Simulation summary

- MgCdS2 (Cm): DFT (r2SCAN) hole eff. mass (directional harmonic avg.) 0.650 m_e
- GaAl2B2P3N2 (Imm2): DFT (r2SCAN) mass per unit volume 3.349 g/cm3, mean NN distance 1.899 angstrom, cell length a 3.270 angstrom, unit cell dimension b 16.93 angstrom, lattice constant c 4.769 angstrom, nearest-neighbor distance averaged over N atoms 1.859 angstrom
- BaCu2Ga5 (C2/m): hybrid DFT (HSE06) volume per atom 19 A^3/atom
- Br5Cs2ITi (I4mm, No. 107), neutral titanium vacancy (VTi), 36-atom cell, from the pure elements: hybrid DFT (HSE06) (remark: doubtful: it includes the strain energy of another functional's geometry) defect formation enthalpy ΔH_f 6.8 eV